Simulation summary

Within SCAN, a neutral Mo-on-Te antisite (next to 1 Mo and 2 W) in a sheet of W2MoS4Te2 (27-atom cell) is found to have a total spin moment per cell of 2 μ_B and a largest local magnetic moment (spin contribution) of 1.776 μ_B.